According to r2SCAN-L, S substituting for Se (site 2 of 4) in 6R-TaSe2 in R3m (1 in 16) has a DOS within ~0.4 eV of E_F of 0.516 states/eV per atom.
At the r2SCAN+SOC level, Y₄TeSe₂ in #166 shows a DOS within ~0.4 eV of E_F of 0.570 states/eV per atom.
According to PBEsol, In substituting for Au in CrPd9Au2 in P4/mmm (1 in 4) (remark: not the ground state; doubtful) has a DOS within ~0.4 eV of E_F of 1.152 states/eV per atom and a M_tot per cell of 5.652 μ_B.
According to r²SCAN, Zr₈C₄O₃ in #12 has a DOS within ~0.4 eV of E_F of 0.332 states/eV per atom.
At the HSE06 level, YScRhNi in #216 shows a DOS within ~0.4 eV of E_F of 0.491 states/eV per atom.
At the r2SCAN-L level, NbO₂ in #63 shows a DOS within ~0.4 eV of E_F of 0.440 states/eV per atom.
At the r2SCAN+SOC level, TiNb₂Mo₅ in #139 shows a DOS within ~0.4 eV of E_F of 0.764 states/eV per atom.
At the TM level, CoRh₃Pt₂Al₈ in #8 shows a DOS within ~0.4 eV of E_F of 0.331 states/eV per atom.
At the HSE06 level, Co₃Pd₂ in #194 shows a DOS within ~0.4 eV of E_F of 0.368 states/eV per atom, a spin polarisation near the Fermi level of -35.80 % and a highest spin moment of any atom of 2.264 μ_B.
At the optB86b-vdW level, the point defect Zn_Ni in β1-Ni₃Si (1 out of 24) shows a DOS within ~0.4 eV of E_F of 0.471 states/eV per atom.
According to PBEsol, the point defect Va_Nb× (site 2 of 3) in Nb₃WVC₅ in #160 (40 atoms/cell) has a DOS within ~0.4 eV of E_F of 0.408 states/eV per atom.
At the HSE06 level, MgYAg₆ in #12 shows a DOS within ~0.4 eV of E_F of 0.326 states/eV per atom.
According to optB88-vdW, W substituting for Ti (site 3 of 4) in Ti5Nb3CN7 in Cm (1 in 10) has a DOS within ~0.4 eV of E_F of 0.390 states/eV per atom.
At the HISS level, the point defect Zn_Ga in Zr₂GaSb₃ in #115 (1 out of 4) shows a DOS within ~0.4 eV of E_F of 0.296 states/eV per atom.
At the HSEsol level, the point defect V_Pd× (4-fold site) in Y₂Pd₃RhGe₄ in #115 (40 atoms/cell) shows a DOS within ~0.4 eV of E_F of 0.397 states/eV per atom.
According to r2SCAN+SOC, Hf₂NiSi₃ in #69 has a DOS within ~0.4 eV of E_F of 0.236 states/eV per atom.
At the MS1 level, the point defect V_Al× (site 3 of 6) in PtNiCu₂Al₆ in #156 (30 atoms/cell) shows a DOS within ~0.4 eV of E_F of 0.230 states/eV per atom.
According to vdW-DF-C09, Cd3SnS2Te2 in Pmm2 has a DOS within ~0.4 eV of E_F of 0.176 states/eV per atom.
According to PBEsol, Zn substituting for Ti in NiAs-type TiSe in P63/mmc (1 in 18) has a DOS within ~0.4 eV of E_F of 0.661 states/eV per atom.
At the r²SCAN level, the point defect C_Sn in alpha-Sn (1 out of 32) shows a DOS within ~0.4 eV of E_F of 0.101 states/eV per atom.
According to rVV10, the point defect Fe_Ti in 1T-TiS₂ (1 out of 9) (remark: doubtful: the moment doesn't fit the electron count, so bands are partly filled on this k-mesh) has a DOS within ~0.4 eV of E_F of 0.315 states/eV per atom, a spin polarisation near the Fermi level of -35.06 %, a M_tot per cell of 1.734 μ_B and a highest spin moment of any atom of 1.612 μ_B.
According to LDA, the point defect Re_Pt in L12 Pt₃Ag in #221 (1 out of 24) has a DOS within ~0.4 eV of E_F of 0.876 states/eV per atom.
At the r²SCAN level, Ta₂Pt₉Ni in #123 shows a DOS within ~0.4 eV of E_F of 0.498 states/eV per atom, a spin polarisation near the Fermi level of -30.61 % and a highest spin moment of any atom of 1.088 μ_B.
At the BEEF-vdW level, the point defect V_Sr× in Sr₂TiTaO₆ in #225 (30 atoms/cell) shows a DOS within ~0.4 eV of E_F of 0.179 states/eV per atom.
At the r²SCAN level, the point defect S_C in V₃C in #63 (1 out of 6) shows a DOS within ~0.4 eV of E_F of 0.505 states/eV per atom.
According to r2SCAN+SOC, the point defect Au_Ir (site 2 of 5) in Hf₃VIr₁₂ in #123 (1 out of 24) has a DOS within ~0.4 eV of E_F of 0.589 states/eV per atom.
According to BEEF-vdW, Au₄InSnSb₂ in #69 has a DOS within ~0.4 eV of E_F of 0.440 states/eV per atom.
According to r2SCAN+D3(BJ), the point defect Zn_Mo× in Mo₂Zn₉Al₃ in #164 (42 atoms/cell) (remark: doubtful: the average over energy may be far from the value at the Fermi level itself, and can even change the other way) has a DOS within ~0.4 eV of E_F of 0.245 states/eV per atom.
At the PBEsol level, the point defect Ca_Co in Co in #225 (1 out of 27) shows a DOS within ~0.4 eV of E_F of 1.072 states/eV per atom, a spin polarisation near the Fermi level of -60.19 % and a highest spin moment of any atom of 1.674 μ_B.
According to HSE06, the point defect Ru_Cr in L12 CrPt₃ (1 out of 8) has a DOS within ~0.4 eV of E_F of 0.660 states/eV per atom, a spin polarisation near the Fermi level of 27.38 % and a highest spin moment of any atom of 3.637 μ_B.
At the AM05 level, the point defect Ni_Yb× in YbNi₂ in #227 (24 atoms/cell) (remark: 4f moments left out) shows a DOS within ~0.4 eV of E_F of 1.047 states/eV per atom, a M_tot per cell of 0.003 μ_B and a highest spin moment of any atom of 0.000 μ_B.
According to BEEF-vdW, the point defect Ge_Si (site 1 of 2) in CaLaAgSi₃ in #69 (1 out of 12) has a DOS within ~0.4 eV of E_F of 0.390 states/eV per atom.